Simulation summary

| crystal | space group | case | functional | remark | result |
|---|---|---|---|---|---|
| a-In-Ga-O (cation ratio In:Ga = 3:1) | - | In atom (neighbours O at 2.00, 2.04, 2.10 and 2.14 Å; nearest metal Ga at 3.25 Å; 2.12 Å from the defect) at an O vacancy (charge +2; the missing O was bonded to 3 In and 1 Ga; nearest metals In at 2.1 Å, In at 2.2 Å, In at 2.6 Å, Ga at 2.6 Å and In at 3.6 Å) | r2SCAN meta-GGA | not checked against measurements; a learned potential made the glass; without the cell's charged background, about 0.2 eV higher per unit of positive charge; with the core hole its sign may differ | initial-state In 1s binding-energy shift (relative to its element's mean in the defect-free film) 0.46 eV; initial-state In 1s binding-energy shift (relative to the same atom without the defect) 0.72 eV |
| clean Cu(100) surface | - | surface Cu atom (bonded to 8 Cu, and to C of the adsorbate; 0.1 Å above the adsorbate-free surface's top heavy atom; one of 4 alike) beside intact adsorbed Mo(CO)6, coverage 0.99 per nm² | r²SCAN ΔSCF on r²SCAN+rVV10 geometries | its lab check passed, but had no case like this; at best metastable, as a reacted form is lower | core-level Cu 2p3/2 binding energy (from the Fermi level, calibrated to one measured line) 933.11 eV; core-level Cu 2p3/2 binding-energy shift (relative to the substrate's own line) 0.30 eV; initial-state part of the Cu 2p3/2 shift (relative to the substrate's own line) 0.35 eV; final-state (screening) part of the Cu 2p3/2 shift (relative to the substrate's own line) -0.05 eV |
| Si(100)-(2×1), with one H on each dimer atom | - | band of the symmetric C-H stretch of CH3 bonded to C (6 modes per cell) at the reacting site after the step Si-H* + Mo(NtBu)2(NMe2)2 → Si-Mo(NtBu)2(NMe2)* + HNMe2, 1.2 nm² cell | r²SCAN+rVV10 | the product may have lower forms | harmonic wavenumber of the band's lowest mode 3009 cm-1; harmonic wavenumber of the band's highest mode 3018 cm-1 |
| monoclinic hafnium(IV) oxide | - | Y substituting for Hf adjacent to Sn substituting for Hf, charge +1, spin 1, about C1 symmetry, nucleus: O with 3 Hf at 2.15 to 2.20 Å and 1 O at 2.25 Å, 4.55 Å from the atom with the most spin | r²SCAN on HSE06 geometries | - | quadrupole coupling eQVzz/h of ¹⁷O -8.68 MHz; net spin on the atom (in its Voronoi cell) 0.548 electrons |
| amorphous oxide with a metal composition of In:Ga:Zn = 2:1:3 | - | O atom (neighbours Zn at 1.93 Å (which has 4 O), Zn at 1.95 Å (5 O), In at 2.05 Å (5 O)), defect-free, quenched sample 4, 1 eV broadening, energy scale calibrated to ZnO's measured peak | LAK with a full core hole on r²SCAN geometries | not checked against measurements; a learned potential made the glass | peak cross-section of the O K-edge absorption (1st of 2 peaks) 1.00 Mb; peak cross-section of the O K-edge absorption (2nd of 2 peaks) 0.90 Mb |
| aluminium arsenide | F-43m | in shear on (110) along [001], other stresses relaxed | DFT (PBEsol) | - | true shear stress (at 21% shear strain) 10.8 GPa; true shear stress (at 24.5% shear strain) 12.3 GPa; true shear stress (at 26.2% shear strain) 13.0 GPa; true shear stress (at 26.7% shear strain) 13.1 GPa |
| Gd-substituted polar orthorhombic HfO2 with Gd on 6.25% of cation sites and 1.56% of the O sites vacant to compensate it | - | (111) film at -1% biaxial strain, one quasi-random Hf30Gd2O63 cell, uniform polarization reversal through the tetragonal structure | r2SCAN meta-GGA | not checked against measurements | switching barrier 70.7 meV per formula unit; energy of the reversed state relative to the start, with the dopants left in place 25.8 meV per formula unit; spontaneous polarization (half the charge switched along c) 49.1 μC/cm² |
| aluminium nitride | P63mc | V_Al at the perfect basal screw dislocation, Burgers vector 1/3⟨11-20⟩, line along ⟨11-20⟩, core structure: shuffle set, in the middle of a six-membered ring, one defect per 12.4 Å of line | r2SCAN meta-GGA | this method missed its lab check in Si; the core shifts or is rebuilt, so it depends on the defects' spacing | binding energy to the dislocation (positive if they attract, Fermi level at mid-gap, charge -1 at the core and -3 in the bulk) 2.48 eV; binding energy to the dislocation (positive if they attract, charge +1) 3.40 eV; binding energy to the dislocation (positive if they attract, charge 0) 3.09 eV; binding energy to the dislocation (positive if they attract, charge -1) 3.16 eV; binding energy to the dislocation (positive if they attract, charge -2) 2.42 eV; binding energy to the dislocation (positive if they attract, charge -3) 2.23 eV |
| short-circuited W(110)/Pca2_1-Hf0.5Zr0.5O2(001)/W(110) heterostructure | - | 8 cation planes thick, ordered alloy, bcc W strained to fit the film, abrupt single-domain model, polarization counted from cubic fluorite, with Nb in place of the metal of the electrode's first plane at its top interface, at the bottom electrode | RPBE on r²SCAN+rVV10 geometries | the same calculation in r2SCAN+rVV10 missed its lab check; includes any change in the interface's bonding | change in the electron barrier on polarization switching (pointing away from the electrode minus toward it) -0.54 eV |
| initially bare VN(100), after replacing 1.5 N per nm² by 3 Cl each | - | 0.67 nm² cell | r²SCAN+rVV10 | its electronic state is in doubt | work function 5.87 eV; change in work function from the unmodified surface 2.23 eV |
| hexagonal La2O3 | P-3m1 | Al on La's site next to N on O's site, charge 0, spin 1/2, on the O site with 6 La at a mean 2.73 Å, about Cs symmetry, nucleus: La with 6 O at 2.39 to 2.74 Å and 1 N at 2.43 Å, 2.43 Å from the atom with the most spin | HSE06 hybrid DFT | this charge is never the stable one | net spin on the atom (in its Voronoi cell) 0.057 electrons; net s spin on the atom (in its PAW sphere) 0.006 electrons; net p spin on the atom (in its PAW sphere) 0.024 electrons; net d spin on the atom (in its PAW sphere) 0.018 electrons; net f spin on the atom (in its PAW sphere) 0.011 electrons |
| HCO adsorbed on Ir(111) with a precoverage of 2.9 PF3 nm⁻² | - | 1.03 nm² cell | optB88-vdW//rev-vdW-DF2 | the same calculation in rev-vdW-DF2 missed its lab check on clean surfaces | formation energy (against CH4(g), H2O(g) and H2(g)) 1.08 eV; change in adsorption energy from the clean surface (positive if weaker) -0.02 eV |
| V_O near the a-La2O3/a-HfO2 interface | - | 0.4 Å into the amorphous HfO2 from interface 2, at a site bonded to 3 Hf + 1 La | HISS | one site in one model; not converged with the cell's size; the same calculation in HSE06 missed its lab check | effective correlation energy U (charge 0) 0.67 eV; effective correlation energy U (charge -1) 0.18 eV |
| TiN (100) surface, bare before adsorption, with 16.8 × 10¹⁴ O atoms/cm² adsorbed | - | removal of one surface atom as Ti(g), 0.71 nm² cell | r²SCAN+rVV10 | not checked against measurements; a rebuilt layer, which a real surface needn't reach; an upper bound; the slab may be too thin | removal energy (at the easiest site found, with any ligands taken from the surface) 12.59 eV |
| bare α-Al2O3(0001) | - | surface O atom (bonded to 3 Al, and to Si of the adsorbate; 0.1 Å below the adsorbate-free surface's top heavy atom; one of 2 alike) beside the adsorbed product of the step SiH3* → SiH2* + H* (earlier: SiH3(NiPr2) dissociates at its bond to NiPr2), coverage 0.73 per nm² | r²SCAN on r²SCAN+rVV10 geometries | the product may have lower forms | Bader charge of O (ground state) -1.68 e; Bader charge of O (with the core hole, counting its charge) -0.98 e; range of the initial-state O 1s shifts over the like atoms (highest less lowest) 0.35 eV |
| amorphous oxide with a metal composition of In:Ga:Zn = 1:3:2 | - | O atom (bonded to 1 In, 2 Ga and 1 Zn; to 1 In, 1 Ga and 1 Zn without the defect; 3.60 Å from the defect) at an O vacancy holding one H (charge +1; as H on metal; the missing O was bonded to 2 Ga and 2 Zn; nearest metals Zn at 1.7 Å, Ga at 1.9 Å, Ga at 2.3 Å, Zn at 2.4 Å and Ga at 3.4 Å) | r2SCAN meta-GGA | not checked against measurements; a learned potential made the glass; without the cell's charged background, about 0.2 eV higher per unit of positive charge; with the core hole its sign may differ | initial-state O 1s binding-energy shift (relative to its element's mean in the defect-free film) 0.30 eV; initial-state O 1s binding-energy shift (relative to the same atom without the defect) 0.41 eV |